Calculated properties

When AuGeTe (Pmn21) is calculated with r²SCAN, the shear modulus is 12 GPa and the Young's modulus is 32 GPa.
We ran r²SCAN on Fe31Si (Fm-3m) and found that its shear modulus is 67 GPa and its Young's modulus is 179 GPa.
When Co2MnLu2 (Immm) is calculated with r²SCAN, the shear modulus is 39 GPa and the Young's modulus is 103 GPa.
We ran r²SCAN on Cu2Au (Cmcm) and found that its shear modulus is 41 GPa and its Young's modulus is 113 GPa.